{"compound": "elementary step CH3CH2I* → CH3CHI* + H* on Cl-covered Ir(111) with 7.8 preadsorbed Cl atoms per nm²", "system": "slab cell with a surface area of 1.03 nm²", "method": "rev-vdW-DF2", "remark": "not checked against measurements; the search may have missed a lower arrangement of the layer", "reaction energy with each species adsorbed separately [eV]": 0.71}